With PBEsol, we obtain for LaZnSi (space group F222) an average volume per atom of 21.5 Å3/atom.
With PBEsol, we obtain for a (100)-oriented SrCuZnGe2 surface (space group P4/nmm) (4.3 Å film) (remark: doubtful) a work function Φ of 3.74 eV.